Computed values

Compound & System & Method & Remark & Isotropic Hf-177 hyperfine coupling of the atom with the most spin (charge state 0) [MHz] \\
\hline
oxygen vacancy with incorporated hydrogen near the interface between amorphous HfO₂ and the amorphous Al₂O₃ beneath it & 0.1 Å into the amorphous Al2O3 from interface 1 & HSE06 & one site in one model; this method missed its lab check & -26.1 \\